Computed values

- AgAl8(211) surface (I4/mmm): r²SCAN work function 4.2 eV
- Zr4BN2 (C2/m): r²SCAN volume 15 Å³ per atom
- Zr2Al3C4 (P63/mmc), neutral C vacancy, C-rich: r²SCAN defect formation energy 2.1 eV
- Ni3SiZr2(10-10) surface (P63/mmc), spin-paired calculation: GGA-PBEsol surface energy 2.3 J/m²
- PbY4Ti3O14 (R-3m): r²SCAN bulk modulus 187 GPa
- GaAl31Ge16Te16 (P2): HSEsol volume 26 Å³ per atom
- FeCo6Al5 (Cmmm), (010) surface: RPBE adsorption energy of N by RPBE -0.08 eV
- Fe2Co2In (R-3m), (01-15) surface: RPBE adsorption energy of O by RPBE -0.392 eV
- B4Ba4CaO28Si8Sn(001) surface (Fmm2): r²SCAN (remark: may be polar) surface energy 1.2 J/m²
- AlEr2Os2 (Immm): r²SCAN energy of formation -0.5 eV per atom
- AlHS (Pnnm): r2SCAN+D4 barrier to sliding 3.65 meV/Å², barrier to sliding, at the harder gap if there are two 3.65 meV/Å²
- KNdO8W2 (C2/m): DD-r2SCANH (remark: 4f levels left out) calculated band gap 6.3 eV
- AuSc (Pm-3m): r²SCAN shear modulus 42 GPa, Young's modulus 112 GPa
- Cu2BeGeS4 (I-42m), (001) surface: r²SCAN surface energy 0.6 J/m²
- ordered CdSn0.5Si0.5P2 (I-4), Ti(Cd) defect: the study of a defect in HSE06 (with r2SCAN's lattice and size correction) defect's donor level by HSE06, below the conduction-band bottom 1.02 eV, defect's deepest level by HSE06, from the nearer band edge 0.95 eV
- NSc4Si2(011) surface (Immm), slab: large: BEEF-vdW, on RPBE's structures adsorption energy of O by BEEF-vdW -3.02 eV
- Sr3Ca3Ru4O14 (P1): r²SCAN volume 13 Å³ per atom
- MgTa2Pd9 (I4/mmm): r²SCAN calculated band gap 0.0 eV
- Cu4Mo5O17(100) surface (P-1): r²SCAN surface energy 0.4 J/m²
- FeSi-type CoSi, S(i) defect: r²SCAN volume that one added S atom takes up 23.5 Å³, change of the cell's net moment with one S atom added 0.00 μB
- GeSe2Sr(010) surface (P21/c): r2SCAN+rVV10 ionization potential 4.4 eV
- Ca2Eu2In2N(103) surface (I41/amd): r²SCAN surface energy 0.8 J/m²
- ordered AgGa0.5Al0.5O2 (P2/m): r²SCAN energy of formation -1.8 eV per atom
- Bi2O6S (C2/c): r2SCAN, with faces that a learned potential relaxed and DFT didn't formation energy of a 5 nm particle, from slabs that a learned potential relaxed and DFT didn't -1.419 eV per atom
- Mg2Cu3Zn (P63/mmc): r2SCAN+rVV10 shear modulus 47 GPa, Young's modulus 123 GPa
- FeP18Sb18Sc35 (P3m1): r²SCAN calculated band gap 0.0 eV
- N5Na3W2(101) surface (I41): r²SCAN (remark: may be polar) surface energy 1.1 J/m²
- C5OZr6(131) surface (C2/m): the study of adsorption in BEEF-vdW (on RPBE's structures) spread of the adsorption energy of CO over BEEF-vdW's ensemble 0.31 eV
- In2O6Zn3 (P1): HSE calculated band gap 2.4 eV [lab value: In2O6Zn3 (lamellar, wurtzite-type ZnO slabs interspersed with InO3 lamella, R-3m): band gap = 2.6 eV]
- Ba3Lu2O6 (I4/mmm): r²SCAN volume 18 Å³ per atom
- rock-salt ZrN (Fm-3m), (100) surface: GGA-PBEsol surface energy 1.6 J/m²
- Au5K3Pb(011) surface (Imma): r²SCAN work function 2.9 eV